DFT results

1. hydroxylated (101) face of α-cristobalite SiO2 with 4.9 OH nm⁻² present as single silanols, band of the O-H stretch of weakly hydrogen-bonded OH bonded to Si (2 modes per cell) at the reacting site before the step O-H* + HfBr4 → O-HfBr3* + HBr, 1.6 nm² cell: rev-vdW-DF2 (remark: not checked against measurements) IR band intensity per simulation cell (electric field along the surface normal) 34 km/mol